First-principles data

Compound & Symmetry & System & Theory & Result \\
\hline
zinc blende ZnS & F-43m & -2% biaxial strain in the (001) plane & PET-OMAD-S (machine-learned potential) & strain energy per atom 4.520 meV atom⁻¹; mean in-plane stress (negative in compression) -1.925 GPa \\
AgKTe & P4/nmm, #129 & ε_[100] = +1.5%, uniaxial & GGA-PBE & strain energy per atom 0.751 meV atom⁻¹; stress along the uniaxial loading direction (positive for tension) 0.514 GPa \\
CuCaP & P6_3/mmc, #194 & -1% (0001) biaxial strain & SevenNet-0 (machine-learned potential) & strain energy per atom 2.198 meV atom⁻¹; mean in-plane stress (negative in compression) -1.928 GPa \\
TiSi2O6 & C222, #21 & ε_[010] = -2.4%, uniaxial & r²SCAN & strain energy per atom 2.399 meV atom⁻¹; stress along the uniaxial loading direction (positive for tension) -1.928 GPa \\